First-principles data

crystal, space group, method, result
Al1 K1 S1 Te1, "Pmm2, No. 25", GGA-PBEsol, theoretical band gap 0.00 eV
Br1 Na1 O3, "P213, No. 198", r²SCAN, theoretical smallest direct gap 4.940 eV